Calculated properties

reaction Rh(Me-amd)(CO)2* → Rh(Me-amd)(CO)* + CO* on Rh(111) precovered with 10.2 Si per nm², 1.57 nm² cell, Me-amd: N,N'-dimethylacetamidinate
functional: r2SCAN+rVV10//rev-vdW-DF2
remark: the same calculation in rev-vdW-DF2 missed its lab check on clean surfaces' barriers; the barrier may be too high, as the path starts above the reactants' lowest state; the slab's lower magnetic state isn't used; it binds differently on the clean surface
difference in gas-referenced transition-state energy between the covered and clean surfaces (covered − clean): 0.72 eV

the reaction HCHO* → HCO* + H* on Ir(111) precovered with 1.9 hfac per nm², 1.61 nm² cell, hfac: hexafluoroacetylacetonate
functional: RPBE//rev-vdW-DF2
remark: the saddle is mainly another motion than the bond's breaking; the clean surface's cell may differ in width; the clean surface's value is doubtful
difference in gas-referenced transition-state energy between the covered and clean surfaces (covered − clean): 0.66 eV

reaction AlH3(N(CH3)3)* → AlH3* + N(CH3)3* on Mo(110) carrying 10.7 preadsorbed O per nm², slab cell with a surface area of 1.12 nm²
functional: r2SCAN+rVV10//rev-vdW-DF2
remark: the same calculation in rev-vdW-DF2 missed its lab check on clean surfaces' barriers; the layer has a lower arrangement that the search missed; the layer rearranges into a higher form than its reference, and a lower one may exist; the clean surface was searched harder than the layer; only an estimate, as no saddle converged; further bonds break past the saddle
difference in gas-referenced transition-state energy between the covered and clean surfaces (covered − clean): 0.87 eV

CH3CH2OH(ads) → CH3CH2O(ads) + H(ads) on MeCp-covered Ru(0001) (1.9 MeCp/nm²), slab cell with a surface area of 1.59 nm²
functional: RPBE//rev-vdW-DF2
remark: the clean surface's cell may differ in width
difference in gas-referenced transition-state energy between the covered and clean surfaces (covered − clean): 0.04 eV